First-principles data

Calculations on the (11-20) surface of CSi3 (space group P3m1) (11.8 Å film) with DFT (LDA) (remark: doubtful: it includes the strain energy of another functional's geometry) yield a surface energy of 0.70 J/m².